Computed values

Calculations on Bi₃AsO₇ in P1̄ with PBE0@PBE yield a calculated smallest direct gap of 4.121 eV.